Simulation summary

With r2SCAN meta-GGA, we obtain for CaSc4O6 (Cmcm, #63) a bulk modulus of 162 GPa.